{"formula": "α-quartz silicon(IV) oxide", "case": "pair made of an interstitial H atom and substitutional Sn on the Si site (H(i)–Sn(Si)), C1-symmetric defect with net charge -1", "xc": "RPBE at r²SCAN's lattice", "H–O bond length at the defect (72-site supercell, single k-point) [Å]": 1.001, "H···O separation between the defect's hydrogen atom and the nearest acceptor it points towards in the 72-site cell with a single k-point [Å]": 1.519}
{"formula": "m-hafnium(IV) oxide", "case": "pair made of an interstitial H atom and substitutional Si on the Hf site (H(i)–Si(Hf)), C1-symmetric defect with net charge +1", "xc": "PBEsol at r²SCAN's lattice", "H–O bond length at the defect [Å]": 1.007, "H···A distance (A = nearest acceptor faced by the defect H, here O) [Å]": 1.694, "average distance between the defect Si atom and 3 neighboring O atoms [Å]": 1.653}